First-principles data

Task: estimate the r²SCAN result for orthorhombic BiZnTe in Pmn2₁, #31 (remark: doubtful).
Answer: density of states within about 0.2 eV of the Fermi energy 0.354 states/eV per atom

Q: What does r²SCAN give for β-ZrBaP₂O₈?
A: The V/N is 15.1 A^3/atom.